With PBE0@PBE, we obtain for neutral antisite tellurium on the selenium sublattice (3-fold site) in SnGe3Se2Te2 (Pm, no. 6) (32-atom cell) a calculated widest gap near the Fermi level of 0.967 eV and a calculated gap between filled and empty levels of 0.967 eV. With DFT-r2SCAN, we obtain for a neutral nitrogen vacancy defect (next to 2 Si) in Hf3Si3N8 (R3, no. 146) (28-atom cell) (remark: doubtful) a calculated widest gap near the Fermi level of 0.689 eV. With DFT-PBEsol, we obtain for the neutral tin self-interstitial in SnGe2Si3N8 (Pm, no. 6) (42-atom cell) a calculated widest gap near the Fermi level of 1.449 eV and a calculated gap between filled and empty levels of 1.449 eV. With DFT-PBE, we obtain for ordered W0.5Mo0.5O3 (Pm, no. 6) a calculated widest gap near the Fermi level of 1.330 eV and a calculated gap between filled and empty levels of 1.330 eV. Calculations on a neutral sulfur vacancy defect in 2H-molybdenum disulfide (24-atom cell) with DFT-HSE06 yield a calculated widest gap near the Fermi level of 0.651 eV and a calculated gap between filled and empty levels of 0.651 eV. Calculations on a neutral gallium vacancy defect in ordered In1.5Ga0.5O3 (R3, no. 146) (40-atom cell) with WC yield a calculated widest gap near the Fermi level of 1.012 eV and a calculated gap between filled and empty levels of 0.000 eV. With DFT-PBEsol, we obtain for Zn substituting for Al (site 1 of 7) in Al7AsSb6 (R3m) (3.57% Zn) a calculated widest gap near the Fermi level of 0.361 eV and a calculated gap between filled and empty levels of 0.000 eV. Calculations on lanthanum on the hafnium site in HfSiC2 (R3m, no. 160) (1 in 7) with HSE06@PBE yield a calculated widest gap near the Fermi level of 1.196 eV, a calculated gap between filled and empty levels of 1.196 eV, a net spin moment of the cell of 1 μB and a largest spin moment on one atom of 0.215 μB.